Simulation summary

crystal	space group	theory	remark	lowest optical phonon frequency at Γ (imaginary shown as negative) [cm^-1]
tetragonal Ru2ThGe2	I4/mmm	PET-OMat-S (machine-learned potential)	-	81.05
orthorhombic Zn2SiO4	Pbam	rigid-ion Morse (force field)	-	99.46
ZnSiN2	R3m	PBE	-	165.5
Ag2CuAl2	Immm	PET-MAD-S 1.6 (machine-learned potential)	-	68.28
rhombohedral CoPdOSe	R3m	PET-MAD-S 1.6 (machine-learned potential)	-	97.14
orthorhombic NiPtV	Imm2	PBE	-	144.6
FeCo4	I4/mmm	EAM (force field)	-	120.4
Fe2CoNi	Cmcm	EAM (force field)	doubtful: it relaxed to a cell whose proportions differ from the given one's by over 8%	73.08
monoclinic ordered Cd0.75Zn0.25Se	Cm	Stillinger-Weber (force field)	-	74.82
trigonal Cu2CoRu	P3m1	PBEsol	-	93.04
monoclinic ZnCd2MgS4	Cm	PBEsol	-	48.22
tetragonal TaHfC2	P4/mmm	PET-OMat-S (machine-learned potential)	-	159.1
monoclinic ordered In0.375Ga0.625Se	Cm	PET-OMAD-S+D3(BJ) (machine-learned potential)	-	37.86
orthorhombic ordered Sn0.5Si0.5O2	C2221	MACE-MPA-0 (machine-learned potential)	-	52.50
orthorhombic AlRe2B2	Cmmm	PET-MAD-S 1.6 (machine-learned potential)	-	92.35
rhombohedral Sb2STe2	R3m	SevenNet-0+D3(BJ) (machine-learned potential)	-	38.62
monoclinic ordered In0.4Ga0.6As	Cm	PBEsol	-	47.80
NiIrSi2	Pmn21	PET-OMat-S (machine-learned potential)	-	94.64
trigonal In3NiPd	P3m1	PBEsol	-	96.12
PtNi5	C2/m	SevenNet-l3i5 (machine-learned potential)	-	75.27
rhombohedral Al2Ga2InAs5	R3m	PET-MAD-S 1.6 (machine-learned potential)	-	39.18
RuNiGe2	P4/mmm	PET-OMat-S (machine-learned potential)	-	99.62
rhombohedral ordered InSe0.5S0.5	R3m	PBE+D3(BJ)	-	41.69
monoclinic CuNiSe2S2	P2/m	PBEsol	-	66.09